Lu2ZnO4 (Pmc21, No. 26) / r²SCAN / net moment: 0.00 μB per atom
K4CdSbP(11-20) surface (R3m, No. 160) / r²SCAN / surface energy: 0.29 J/m²
V9InSn2 (P-3c1, No. 165) / r²SCAN / density: 7.04 g/cm³ / energy above competing phases: 16 meV/atom / cohesive energy: 4.34 eV/atom / states at Fermi level: 0.61 per eV per atom
Co2RuIr (I-4m2, No. 119) / r²SCAN / volume: 12.5 Å³ per atom